First-principles data

transition-state theory on RPBE with r2SCAN+rVV10's prefactor run on single Pt adatom at a triangular-microfacet step edge (B step) on the (111) face of Au (remark: the same calculation in r2SCAN+rVV10 missed its lab check on barriers; the adatom is metastable, as it's lower once it enters or rearranges the surface) finished: rate per path of hopping on the terrace (25 °C) = 9.3e+09 s⁻¹, rate per path of hopping on the terrace (100 °C) = 2.6e+10 s⁻¹
transition-state theory on r2SCAN+rVV10 run on single Mo adatom at an A step (with a square microfacet) of Al(111) (remark: this method missed its lab check on barriers; the adatom is metastable, as it's lower once it enters or rearranges the surface) finished: rate per path of hopping on the terrace (25 °C) = 2.5e+10 s⁻¹, rate per path of hopping on the terrace (100 °C) = 6.9e+10 s⁻¹